{"compound": "Sc3Hf2Ni2Cu3Sn5", "space_group": "C2", "method": "r2SCAN", "calculated energy gap [eV]": 0.09}
{"compound": "Rb₄La₄Ta₇ReO₂₈", "space_group": "#1", "method": "r2SCANh", "volume [Å^3/atom]": 15.2}
{"compound": "InGa₃(BO₃)₄", "space_group": "#14", "method": "r2SCAN+rVV10", "splitting between the lowest and next conduction bands at the conduction band minimum [eV]": 1.98, "closest approach in energy of the top valence band to the next lower band around the VBM [eV]": 0.00, "m_h* along the lightest direction [m_e]": 2.25, "maximum eigenvalue of the hole effective-mass tensor [m_e]": 7.34, "abs(E_v↑ − E_v↓) [eV]": 0.00, "splitting between the top two valence bands at the VBM [eV]": 0.10}
{"compound": "Sr3V2O8", "space_group": "R-3m", "system": "(10-11) surface", "method": "HSE06, as a correction to r2SCAN", "remark": "about 1.9 eV more on a face of like energy; the crystal distorts in a learned potential", "electron affinity χ calculated with HSE06 [eV]": 0.70, "ionisation energy calculated with HSE06 [eV]": 5.98}
{"compound": "RuSi (011)", "space_group": "#62", "method": "PBEsol", "surface energy σ [J/m2]": 2.19}
{"compound": "TaWMoRe", "space_group": "#216", "method": "r2SCAN", "mean formation energy of a set of vacancies [eV]": 2.23}
{"compound": "HfNiPd2", "space_group": "P63/mmc", "method": "r2SCAN", "shear modulus G [GPa]": 86, "elastic modulus (E) [GPa]": 225}
{"compound": "bcc Fe", "method": "r2SCAN, with faces that a learned potential relaxed and DFT didn't", "energy of formation of a 5 nm nanocrystal based on surface slabs optimised with an ML potential instead of DFT [eV atom⁻¹]": 0.253}
{"compound": "tetragonal Mo5Si3", "space_group": "I4/mcm", "system": "(310) surface", "method": "r2SCAN", "surface energy σ [J/m2]": 2.68}
{"compound": "Ti₄MoN₄", "space_group": "#87", "method": "r2SCAN", "bulk modulus B [GPa]": 274}
{"compound": "Te₂O₅ (100)", "space_group": "#4", "method": "r2SCAN", "surface energy σ [J/m2]": 0.73}
{"compound": "W17FeSi36", "space_group": "P4/mmm", "method": "r2SCAN", "bulk modulus B [GPa]": 229}
{"compound": "Bi2CoIrSe2", "space_group": "P21", "method": "HSE06", "calculated E_g (direct) [eV]": 1.11}
{"compound": "alpha-InCl (311)", "space_group": "#198", "method": "r2SCAN+rVV10", "surface energy σ [J/m2]": 0.26}
{"compound": "Fe₉Si₁₃O₂₉(OH)₉N", "space_group": "#1", "method": "r2SCAN+U+rVV10", "mass per unit volume [g/cm³]": 2.88, "energy above the lowest-energy combination of other phases [meV/atom]": 37}
{"compound": "NaAg₃O₄", "space_group": "#223", "system": "V_O⁰ defect", "method": "r2SCAN with the RPA's correction", "RPA-corrected oxygen vacancy formation energy [eV]": 0.67}
{"compound": "BaAl₂Ge₂", "space_group": "#62", "method": "r2SCAN", "magnetic moment [μB/atom]": 0.00}
{"compound": "Sc₆Ti₆Ta₄C₁₅", "space_group": "#229", "system": "Hᵢ defect", "method": "r2SCAN", "binding energy of an extra hydrogen atom to the host lattice [eV]": 1.53, "volume change on inserting one H atom [Å³]": -0.6, "Δμ_tot of the cell upon incorporation of a single H atom [μ_B]": -0.79}
{"compound": "LaMnSbO₆", "space_group": "#149", "method": "r2SCAN+U", "ΔE_f [eV atom⁻¹]": -2.44}
{"compound": "delafossite CuAlO₂", "space_group": "#166", "method": "an optimally tuned hybrid (PBE-based, with a spin-orbit correction)", "min. direct gap minus E_g (optimally tuned hybrid DFT) [eV]": 0.42}
{"compound": "LaRu", "space_group": "#63", "method": "r2SCAN", "bulk modulus B [GPa]": 67}
{"compound": "Cs₂RbBi₂Ta₃O₁₂", "space_group": "#12", "method": "r2SCAN+rVV10", "mass per unit volume [g/cm³]": 6.49, "energy above the lowest-energy combination of other phases [meV/atom]": 74, "cohesive energy [eV atom⁻¹]": 5.77}
{"compound": "RbNa₅Ba₃O₆", "space_group": "#11", "method": "PBE0", "magnetic moment [μB/atom]": 0.00}
{"compound": "CdBe₄Te₅", "space_group": "#82", "method": "a fit to the RPA's screening (on r2SCAN's bands)", "range-separation parameter μ [Å⁻¹]": 1.20}
{"compound": "Nd2MgGeO6", "space_group": "P21/c", "system": "(010) surface, against: GaAs", "method": "HSE06, as a correction to r2SCAN", "remark": "4f levels left out", "ionisation energy calculated with HSE06 [eV]": 7.71, "electron affinity χ calculated with HSE06 [eV]": 1.11}
{"compound": "Ca2CdO3", "space_group": "Immm", "method": "r2SCAN+rVV10", "ΔE_f [eV atom⁻¹]": -2.64}
{"compound": "HfTaMn₂Co₄Sb₄", "space_group": "#82", "method": "r2SCAN", "volume [Å^3/atom]": 17.4}
{"compound": "NaLa₄Rh₆Ga₆ (211)", "space_group": "#229", "method": "r2SCAN", "electron work function [eV]": 3.45}
{"compound": "NaSr₃Pb₃Cl₁₃", "space_group": "#146", "method": "r2SCAN", "magnetic moment [μB/atom]": 0.00}
{"compound": "KTlGa₂S₄", "space_group": "#15", "method": "r2SCAN+rVV10", "volume [Å^3/atom]": 24.5}
{"compound": "phenacite-type Zn₂GeO₄ (213̄1)", "method": "r2SCAN", "VBM depth below vacuum [eV]": 6.80}
{"compound": "Mg4In4SnTe12", "space_group": "C2", "method": "r2SCAN+rVV10", "magnetic moment [μB/atom]": 0.00}